Computed values

## dissociation of adsorbed MoO₂Br₂ into adsorbed MoO₂Br and Br on O-covered, Si-terminated tetragonal MoSi₂(112) (12.1 O nm⁻²), surface cell area 1.24 nm²
RPBE//rev-vdW-DF2 results
remark: this method puts whole depositions too far uphill; the surface itself rearranges; the layer rearranges into a higher form than its reference, and a lower one may exist; it may split as it lands; the layer has a lower arrangement that the search missed; may include a further rebuilding of the surface
reaction energy for separately adsorbed reactants and products: 0.32 eV

## (2×2)-O_hcp/Ru(0001) at θ_O = 0.25, surface Ru atom (bonded to 9 Ru, and to N of the adsorbate; 1.1 Å below the adsorbate-free surface's top heavy atom) beside reacted SiH2(NHtBu)2 (split into C8H20N2Si (on O and Ru) and 2 × H (on Ru)), at a coverage of 0.57/nm²
r²SCAN on r²SCAN+rVV10 geometries results
remark: other products may be lower
net Bader charge of the ruthenium atom in the ground state: 0.14 e
Bader charge of Ru with the core hole (hole charge included): -0.17 e